Calculated properties

Calculations on zinc-blende magnesium selenide (#216) with AM05 (remark: doubtful: it includes the strain energy of another functional's geometry) yield a total energy with respect to the NiAs structure type of 23.18 meV atom⁻¹.